Calculated properties

orthorhombic manganese iron boride (MnFeB2) (space group Amm2, No. 38), +4.5% (001) biaxial strain
functional: hybrid DFT (HSE06)
atomic volume: 9.2 Å³ per atom

tetragonal Ba-Pt-Al compound BaPtAl3 (space group I4mm, No. 107)
functional: DFT (r2SCAN)
softest optical mode frequency at q = 0 (negative if unstable): 86.76 1/cm

trigonal BaSr2ZrAl2O9 (space group P-3m1, No. 164), +0.5% (0001) biaxial strain
functional: DFT-PBEsol
D(E) averaged from about 0.4 eV below to about 0.4 eV above EF: 0.634 states/eV per atom
strain-induced change in total energy: 0.553 meV per atom
⟨σ∥⟩ (tension positive): 1.432 GPa

orthorhombic Ga3AlNAs3 (space group Pmm2, No. 25), using the Ga3AlNP3 cell parameters
functional: PET-MAD-S 1.6 (machine-learned potential)
softest optical mode frequency at q = 0 (negative if unstable): 67.60 1/cm

Ni3Sn-type LaAl3
functional: optB86b-vdW
atomic volume: 22.1 Å³ per atom

tetragonal rubidium lithium magnesium selenide (RbLiMgSe2) (space group I-4m2, No. 119)
functional: hybrid DFT (HSE06)
enthalpy of formation: -1.43 eV per atom

monoclinic InSbV2O8 (space group P2, No. 3)
functional: DFT (r2SCAN)
atomic volume: 19.0 Å³ per atom

CdZn3Se4 (space group P-4m2), +1.5% biaxial strain in the (110) plane
functional: DFT (LDA)
strain-induced change in total energy: 2.373 meV per atom
⟨σ∥⟩ (tension positive): 1.074 GPa

LaPtAsO6 (space group P312)
functional: DFT (LDA)
enthalpy of formation: -2.04 eV per atom

tetragonal Sr-Zr-Pt compound SrZrPt2 (space group P4/mmm, No. 123)
functional: vdW-DF2
calculated bandgap energy: 0.00 eV

orthorhombic yttrium scandium indium nitride (Y2ScInN4) (space group Pmmm, No. 47)
functional: DFT (r2SCAN)
direction-averaged hole mass mh (harmonic mean): 0.437 mₑ

tetragonal Pd-Cu-Zn compound Pd2CuZn5 (space group I4/mmm, No. 139)
functional: DFT (r2SCAN)
enthalpy of formation: -0.34 eV per atom

orthorhombic hafnium tin zirconium nitride (HfSn3Zr4N2) (space group Fmmm, No. 69), using the HfTi3Zr4N2 cell parameters
functional: MS-B86bl
remark: doubtful
D(E) averaged from about 0.2 eV below to about 0.2 eV above EF: 0.504 states/eV per atom

monoclinic BaHfSiO5 (space group C2/c, No. 15)
functional: DFT-PBEsol
CBM effective mass: 0.74 mₑ

hexagonal Y-Ir compound YIr (space group P63/mmc, No. 194)
functional: MACE-MPA-0 (machine-learned potential)
compression modulus: 110 GPa

orthorhombic indium gallium phosphide (InGaP2) (space group Cmmm, No. 65), under an applied pressure of 3 GPa
functional: B1WC
calculated direct band gap: 1.933 eV
lab value: Ga0.5In0.5P (alloy, F-43m) at ambient pressure: band gap = 1.9 eV (298 K, direct, random alloy (disordered Ga/In))